{"formula": "tetragonal PbMg₄SeTe₄", "sg": "No. 139", "xc": "SCAN", "remark": "doubtful: it includes the strain energy of another functional's geometry", "E_f [eV per atom]": -0.85}
{"formula": "rhombohedral CaNbP₂", "sg": "No. 166", "xc": "PET-OMAD-S (machine-learned potential)", "E_f [eV per atom]": -0.98}
{"formula": "tetragonal LaAuZnGa₂", "sg": "No. 119", "xc": "AM05", "E_f [eV per atom]": -0.63}
{"formula": "orthorhombic WTiSi₂", "sg": "No. 44", "xc": "r²SCAN", "E_f [eV per atom]": -0.27}
{"formula": "orthorhombic PbCd₂S₂Se", "sg": "No. 36", "xc": "OFR2", "remark": "doubtful: it includes the strain energy of another functional's geometry", "E_f [eV per atom]": -0.61}
{"formula": "PrScSi", "sg": "I4/mmm", "xc": "MACE-MPA-0 (machine-learned potential)", "E_f [eV per atom]": -0.62}
{"formula": "tetragonal Sr₄As₂O", "sg": "No. 107", "xc": "PBEsol", "E_f [eV per atom]": -1.65}
{"formula": "cubic MgHe₂TiF₆", "sg": "No. 225", "xc": "LDA", "E_f [eV per atom]": -2.97}
{"formula": "In3AsSb2", "sg": "P63mc", "xc": "r²SCAN", "E_f [eV per atom]": -0.26}
{"formula": "rhombohedral ZrTi₂NbN₄", "sg": "No. 160", "xc": "r²SCAN", "E_f [eV per atom]": -1.71}
{"formula": "tetragonal TlNa₂CuO₂", "sg": "No. 107", "xc": "LDA", "remark": "doubtful: it includes the strain energy of another functional's geometry", "E_f [eV per atom]": -1.06}
{"formula": "rhombohedral ScInS₂", "sg": "No. 160", "xc": "r²SCAN", "E_f [eV per atom]": -1.50}
{"formula": "tetragonal ordered ZrIn₀.₅Ga₀.₅", "sg": "No. 123", "xc": "PET-OMat-S (machine-learned potential)", "E_f [eV per atom]": -0.44}
{"formula": "monoclinic BaAs₂", "sg": "No. 15", "xc": "PET-OMat-S (machine-learned potential)", "E_f [eV per atom]": -0.76}
{"formula": "orthorhombic SrLaAuS₃", "sg": "No. 63", "xc": "PBEsol", "E_f [eV per atom]": -1.65}
{"formula": "NaPtPS4", "sg": "I4/mcm", "xc": "PBEsol", "E_f [eV per atom]": -0.58}